Sc7Cl12 (R-3), Zr substituting for Sc (6-fold site), 1 in 14 / DFT-r2SCAN / DOS within ~0.4 eV of E$_F$ 0.669 states/eV per atom
SrAgAl$_2$Si (Imm2) / DFT-PBEsol / lowest zone-center optical phonon frequency (negative if imaginary) 80.26 cm⁻¹
(001)-oriented monoclinic EuI$_2$ surface, thickness t = 7.7 Å / DFT-PBEsol / maximum spin magnetic moment on a single atom 6.936 μB
MgIr$_2$In (P4/mmm), neutral iridium-on-magnesium antisite, 32-atom simulation cell / DFT-r2SCAN / mean outward NN displacement Δr around the defect -0.052 angstrom / maximum change in position of a host atom 0.052 angstrom
WTiSiGe$_3$ (C2), neutral vacant germanium site (next to 7 Ge, 2 Si, 2 Ti and 3 W), relative to the pure elements, supercell of 36 atoms / PET-OMat-S (machine-learned potential) / E$_f$ 0.87 eV
Sc$_3$In$_3$TiSe$_8$ (R-3m) / PET-OMat-S (machine-learned potential) / bulk modulus K 35 GPa
HfVO$_4$ (Pmc2$_1$) / DFT-HSE06 / calculated band gap 2.29 eV
AgMnBr3 (C2/m), neutral V_Br (site 2 of 2), 30 atoms per supercell / DFT-PBEsol / mean outward NN displacement Δr around the defect 0.064 angstrom / maximum change in position of a host atom 0.796 angstrom
Cr$_4$Fe (C2/m) / MEAM (force field) / G$_{VRH}$ 102.5 GPa / Young's modulus (Voigt–Reuss–Hill average) 260.7 GPa / ν (Hill average) 0.271 / longitudinal wave velocity of the polycrystalline aggregate 6.666 km s⁻¹ / transverse wave speed c$_T$ in a polycrystalline solid 3.733 km s⁻¹ / Debye temperature from elastic wave velocities 541.7 K
(0001)-oriented AlP$_3$ surface (R-3m), thickness t = 9.1 Å / DFT-r2SCAN / ionization energy 5.82 eV
In3Ga2P2Sb3 (Cm), neutral Ga-on-P antisite (next to 4 In), 30-atom cell, from the pure elements / AM05 (remark: doubtful: it includes the strain energy of another functional's geometry) / E$_f$ 1.58 eV
β-WB (Cmcm), Al substituting for B, 1 in 14 / DFT-r2SCAN / substitutional energy 2.88 eV
MnRhPtAl (F-43m) / DFT-PBEsol (remark: doubtful: the cell is unstable against strain in DFT) / stiffness matrix element C11 172.4 GPa / stiffness matrix element C12 226.8 GPa / stiffness matrix element C44 118.7 GPa
Mg5Rh6P (C2/m), Ni substituting for Rh (13-fold site), 1 in 12 / DFT-r2SCAN / substitutional energy 0.63 eV
(110)-oriented RhCu$_5$ surface (P4/mmm), thickness t = 7.3 Å / DFT-HSE06 (remark: doubtful: it includes the strain energy of another functional's geometry) / specific surface energy 1.57 J/m²
TiNi$_2$Al$_5$, slab cut parallel to the (100) plane, about 8 Å thick, orientation given in the ordered crystal's axes, with ruthenium in place of the outermost aluminum / DFT-PBEsol / average nearest-neighbour interatomic distance 2.420 angstrom / thickness t measured between outermost atomic centres 5.859 angstrom / distance from a substituent to the closest unsubstituted atom of the slab 2.466 angstrom
HfB12 (Fm-3m), (001) surface, 7.3 Å film / DFT-r2SCAN / average nearest-neighbour interatomic distance 1.744 angstrom / separation of the film's two opposite outermost atomic planes 6.081 angstrom / shortest interatomic distance 1.645 angstrom
Ti$_3$Co$_2$ (P4/mmm) / PET-OMat-S (machine-learned potential) / bulk modulus K 142 GPa
Zr3Se, (110) film, about 8 Å thick, with Sn for the outermost Zr / DFT-PBEsol / average nearest-neighbour interatomic distance 2.673 angstrom / thickness t measured between outermost atomic centres 6.783 angstrom / distance from a substituent to the closest unsubstituted atom of the slab 2.739 angstrom
MgZn$_7$O$_8$ (R3m), nickel atom occupying a zinc lattice site (site 4 of 7), site fraction 1/21 / DFT-HSE06 / calculated widest band gap in the vicinity of the Fermi level 1.971 eV / calculated energy gap between occupied and unoccupied states 1.971 eV / total magnetization of the cell 2 μB / maximum spin magnetic moment on a single atom 1.736 μB
LaAlGe2 (Cmcm), (001) surface, 9.4 Å film / DFT (LDA) / work function 3.71 eV
Mg6ZnIn2 (P-62m), Cu substituting for Mg (12-fold site), 1 in 18 / DFT-PBEsol / substitutional energy 0.46 eV
MgTi$_2$Ir$_2$Co$_2$Al (P-4m2), neutral cobalt-on-magnesium antisite, relative to the pure elements, supercell of 32 atoms / SevenNet-l3i5 (machine-learned potential) / E$_f$ 1.24 eV
RuTlF$_6$ (R-3m) / SevenNet-0 (machine-learned potential) / bulk modulus K 18 GPa